| crystal | system | functional | remark | ΔE_uptake of the ligand [eV] |
|---|---|---|---|---|
| amorphous HfO2 surface with an F coverage of 6.7 nm⁻² | reaction Hf(acac)* + F* + Sn(acac)2(g) → Hf(acac)2* + SnF(acac)(g) at a top Hf atom (originally bonded to 5 F and 1 O), in-plane supercell area: 1.19 nm2 | ωB97M-V//r²SCAN+rVV10 | not checked against measurements; a state may be metastable; crowded by its periodic images; one patch of a glass that a learned potential made; the surface is metastable, as it has a lower form | -0.36 |
| (01-12) GaF3 with one additional GaF3 unit | reaction Ga(acac)2* + F* + Sn(acac)2(g) → Ga(acac)3* + SnF(acac)(g) at the added Ga atom (originally bonded to 6 F), in-plane supercell area: 2.01 nm2 | RPBE//r²SCAN+rVV10 | not checked against measurements; a state may be metastable; crowded by its periodic images | 1.64 |
| β-ZrF4(-111) slab | reaction Zr(HCOO)* + F* + HCOOH(g) → Zr(HCOO)2* + HF(g) at a top Zr atom (originally bonded to 6 F), in-plane supercell area: 1.80 nm2 | RPBE//r²SCAN+rVV10 | not checked against measurements | 0.52 |
| amorphous Al2O3 surface with an F coverage of 7.2 nm⁻² | reaction Al(NMe2)2* + F* + HNMe2(g) → Al(NMe2)3* + HF(g) at a top Al atom (originally bonded to 2 O and 2 F), in-plane supercell area: 1.11 nm2 | r²SCAN+rVV10 | not checked against measurements; a state may be metastable; one patch of a glass that a learned potential made; the surface is metastable, as it has a lower form | 1.10 |
| (110) surface of ZnF2 | reaction Zn(NH3)* + NH3(g) → Zn(NH3)2* at a top Zn atom (originally bonded to 5 F), in-plane supercell area: 1.65 nm2 | r²SCAN+rVV10 | not checked against measurements; a state may be metastable | -0.28 |
| (001) surface of SnF4 | reaction Sn(hfac)2* + F* + Hhfac(g) → Sn(hfac)3* + HF(g) at a top Sn atom (originally bonded to 6 F), in-plane supercell area: 1.65 nm2 | RPBE//r²SCAN+rVV10 | not checked against measurements; a state may be metastable; crowded by its periodic images | 1.21 |
| bare wurtzite ZnO(10-10) | reaction ZnCl2* + CO(g) → ZnCl2(CO)* at a top Zn atom (originally bonded to 3 O), 1.34 nm² cell | HSE06-D3(BJ)//r²SCAN+rVV10 | not checked against measurements; a state may be metastable | -0.24 |
| α-AlF3(01-12) at its fivefold site | reaction AlBr2* + F* + SiBr4(g) → AlBr3* + SiFBr3(g) at a top Al atom (originally bonded to 5 F), 1.92 nm² cell | r²SCAN+rVV10 | not checked against measurements; a state may be metastable | 1.37 |